DFT results

ZnMoN2 in P63mc, neutral N vacancy, N-rich; DFT-r2SCAN; E_form 2.71 eV
Hf2AlSi2 in P4/mbm, #127, (211) slab; DFT-r2SCAN; work function φ 4.23 eV
Rb4SeBr2 in I41/amd, #141; DD-r²SCANH with spin-orbit coupling; theoretical energy gap 4.26 eV
Sr2La2O5 in Cmce, #64, (110) slab; DFT-r2SCAN (remark: with the H2O split); E_ads(H2O) on a metal or metalloid ion -2.39 eV; relative energy of adsorption ΔE_ad(H2O) − ΔE_ad(NH3) at a surface metal or metalloid ion -1.62 eV
A15 Mo3Sn in Pm-3n, #223; DFT-r2SCAN; modulus of rigidity 111 GPa; Young's modulus 286 GPa
TiGaAl2 in I4/mmm, #139; DFT-r2SCAN; modulus of rigidity 93 GPa; Young's modulus 219 GPa
Mg4Rh3Zn in I4/mmm, #139; DFT-r2SCAN; bulk modulus B 110 GPa
ZrTiSe4 in P2/m, scheme: MBD-FI, parts: layers; HSE06+MBD-FI; exfoliation energy E_exf from HSE06 with the MBD-FI dispersion correction 19.0 meV/Å^2
YRu3Si2 in P6/mmm, (30-31) surface; DFT-r2SCAN; work function φ 4.28 eV
ZrBeSi in P63/mmc, #194, (20-23) slab; DFT-r2SCAN; γ_surf 2.22 J/m2
LiRh4Al3 in Im-3m; DFT-r2SCAN; heat of formation -0.98 eV/atom
CoIr in I41/amd, #141, (112) slab, slab: large; DFT-r2SCAN; O adsorption energy (r2SCAN) 0.18 eV; *CO adsorption energy ΔE from r2SCAN -2.25 eV; E_ads(O) − E_ads(CO) (r²SCAN) 2.434 eV
SrSi2O5 in P-1, #2; r²SCAN+rVV10; bulk modulus B 137 GPa
Ni5Si3 in P63/mcm, #193, (0001) slab, no spin; DFT-r2SCAN; γ_surf 1.57 J/m2
CuAu-ordered In0.5Ga0.5Sb, nitrogen interstitial (N_{i}); a hydrogen-like model (on r²SCAN+rVV10's band mass) (remark: a hydrogen-like estimate); donor level below the CBM (HSE06) 0.00 eV; HSE06 trap depth of the deepest defect level, relative to the nearest band edge 0.00 eV
CuGa2AsS2 in I-4m2, #119, (001) slab; the study of adsorption in HSE06 (starting from r²SCAN's structures); O adsorption energy (HSE06) 2.13 eV; S adsorption energy (HSE06) 1.38 eV; oxygen adsorption energy minus sulfur adsorption energy with the HSE06 hybrid functional 0.75 eV
MnFe3Si4 in R3, (21-31) surface; DFT-r2SCAN; γ_surf 2.14 J/m2
YMgNi2Sn2 in P-3m1, #164; DFT-PBEsol; total magnetic moment per atom 0.00 μB per atom
beta-V2N in P-31m, #162; DFT-r2SCAN; volume 10.3 Å^3/atom
LaZn11 in I41/amd, #141, (210) slab; RPBE (remark: relaxed again to a volume 8% larger than its try's); O adsorption energy (RPBE) -0.78 eV; RPBE-calculated adsorption energy E_ads for CO -0.57 eV; E_ads(O) − E_ads(CO) (RPBE) -0.21 eV
Zn2CoTeO6 in C2/c, #15; r²SCAN+U; modulus of rigidity 57 GPa; Young's modulus 149 GPa
Zr3TaN4 in R-3m, #166; DFT-r2SCAN; theoretical energy gap 0.00 eV
LiSc2O3 in Immm, #71, (105) slab; r²SCAN+rVV10; work function φ 2.16 eV
UN in Fm-3m; DFT-PBEsol; modulus of rigidity 72 GPa; Young's modulus 195 GPa [lab value: shear modulus 101 GPa (NaCl type), Young's modulus 265 GPa]